optB88-vdW on rev-vdW-DF2 geometries run on bare WC(0001), ending in W, ordered monolayer of the thiol C18H38S (R-SH → RS* + ½ H2, R = octadecyl), grafting density 5.47 molecules/nm², 2 per simulation cell (remark: not checked against measurements) finished: SAM formation energy per molecule vs the unfunctionalized surface and gas-phase precursor (negative if exothermic) = -4.21 eV
rev-vdW-DF2 run on transition state for diffusion of H into the Si-terminated hexagonal MoSi2(10-11) surface, H overlayer of 9.8 nm⁻² (7/cell), least-bound adatom between its lowest-energy sites at depth ≤ 2.15 Å and at 2.15–4.3 Å, the rest remaining on the surface finished: maximum displacement d_max of any host atom in response to all H in the supercell = 0.29 Å, E_strain of the host lattice (whole cell, due to all H atoms) = 1.40 eV